Simulation summary

compound, space group, system, functional, remark, result
CuIn2Sn2, "C2/c, #15", "(110) surface, 11.2-Å-thick slab", PBEsol, -, mean distance to the nearest neighbour 2.636 Å; distance between the film's outermost nuclei 10.05 Å; shortest distance between two atoms 2.580 Å
D03 triiron silicide, -, "In atom occupying a Si lattice site, In doping level: 25%", AM05, -, density of states within about 0.4 eV of the Fermi level 0.914 states/eV per atom; spin polarisation near the Fermi level -8.51 %; net spin moment of the cell 21.11 μB; largest spin moment on one atom 2.558 μB
nickel metavanadate (NiV2O6), "Amm2, #38", "N atom occupying an O lattice site (2-fold site), N doping level: 4.17%", PBEsol, -, net spin moment of the cell 9 μB; largest spin moment on one atom 1.552 μB
Hf2Ni2Zn3, "C2/m, #12", "(100) surface, 12.3-Å-thick slab", HSE06, -, density of states within about 0.2 eV of the Fermi level 0.407 states/eV per atom
La2GeI2, "P-3m1, #164", "2D form, 3 monolayers", HSE06+D3(BJ), -, electron effective mass 0.27 m_e
cadmium iodide (CdI2), "P-3m1, #164", "2D form, 2 monolayers", TASK, -, ionization potential 6.8 eV
Y4PdZn2Al, R-3m, "(10-10) surface, 5.7 Å film", PBEsol, -, surface energy 1.3 J/m2
LaIr4B4, "P4_2/n, #86", "Al atom occupying a B lattice site, on 1 of 16 sublattice sites", SevenNet-0 (machine-learned potential), -, substitution energy -0.6 eV
Rh2PdZn3, "P4/mmm, #123", "(110) surface, 8.4-Å-thick slab", SOGGA, -, computed band gap 0.0 eV
WTe2, P-6m2, "sheet, 2 layers", vdW-DF-cx, -, hole mass (harmonic mean over directions) 0.435 m_e
Y3CoTe, "P2_1/m, #11", "(110) surface, 13.8-Å-thick slab", LDA, -, work function 3.5 eV
chalcopyrite copper indium telluride, -, "Ta atom occupying an In lattice site, on 1 of 8 sublattice sites", r2SCAN+rVV10, doubtful: it includes the strain energy of another functional's geometry, substitution energy 2.2 eV
ZrTi2Fe3, "P4/mmm, #123", "(110) surface, 8.4-Å-thick slab", r²SCAN, doubtful, surface energy 1.9 J/m2
CaLa4Ag5, "P4/mmm, #123", -, HSE06, -, density of states within about 0.4 eV of the Fermi level 0.690 states/eV per atom
TaNb3C2, "Pmn2_1, #31", "(100) surface, 7.7-Å-thick slab", r²SCAN, -, work function 3.4 eV
Zr3Se2Te4, "P-3m1, #164", -, SG4, -, density of states within about 0.4 eV of the Fermi level 0.314 states/eV per atom
BaSrAl2, "Cmcm, #63", "(110) surface, 4.4-Å-thick slab", LDA, -, density of states within about 0.2 eV of the Fermi level 0.694 states/eV per atom
KBiSSe, "R3m, #160", -, rMS-RPBEl, -, electron effective mass 0.23 m_e
LiAlTe2, I-42d, "Zn substituting for Al, 1 in 10", r²SCAN, -, lattice constant a 6.392 Å; lattice constant c 11.78 Å; mean distance from the doped site to its 4 nearest neighbours 2.645 Å; change in volume per atom -0.333 %
Y3Pd2, P4/mbm, "(100) surface, 15.4 Å film", optB88-vdW, doubtful: it includes the strain energy of another functional's geometry, surface energy 1.3 J/m2
Rb4SSe, "P4/mmm, #123", -, r²SCAN, -, electron effective mass 0.34 m_e
Ca2Au2MgZn3Ga2, "C2, #5", -, PET-MAD-S 1.6 (machine-learned potential), -, shear modulus (Hill average) 17.88 GPa; Young's modulus (Hill average) 49.29 GPa; highest zone-centre vibration of the computed cell 267.6 cm⁻¹; Poisson's ratio (Hill average) 0.378; longitudinal speed of sound in a polycrystal 3.640 km/s; transverse speed of sound in a polycrystal 1.611 km/s
Y2Sc4Sn3O2, "I4/mmm, #139", -, LDA, -, density of states within about 0.4 eV of the Fermi level 0.540 states/eV per atom
AgPS, "Pnma, #62", "(100) surface, 11.8-Å-thick slab", HSE06, -, mean distance to the nearest neighbour 2.188 Å; distance between the film's outermost nuclei 9.924 Å; shortest distance between two atoms 2.060 Å